Computed values

Task: estimate the r2SCAN+rVV10 result for GaAl2Se2S2 in No. 164.
Answer: volume 22.1 Å³/atom

Task: estimate the RPBE result for the magnesium iridium arsenide Mg4Ir7As6 in No. 229.
Answer: adsorption energy of C by RPBE 2.65 eV